Calculated properties

- rhombohedral ZnInGaO$_{4}$ (zinc indium gallium oxide) (#160), Ag atom occupying an In lattice site, ordered model, neutral, 2 unpaired electrons: PBEsol (partly with r²SCAN force constants) + T-matrix (remark: not checked against measurements; leaves out scattering by the defect's spin or reorientation; the change in the bonds probably reaches beyond the atoms calculated; the real, disordered material conducts heat much less well) f$_{res}$,min from the phonon scattering phase shifts, sharp or broad resonance 3.3 THz
- tetragonal (P42/nmc) ZrO2 with La on 6.25% of the cation sites, compensating vacancies on 1.56% of the O sites and uncompensated vacancies on 3.12% of the O sites, stress-free, one quasi-random Zr30La2O61 cell: HSE06 on r²SCAN+rVV10 geometries (remark: not checked against measurements) calculated E$_{gap}$ (counting any defect levels) 1.78 eV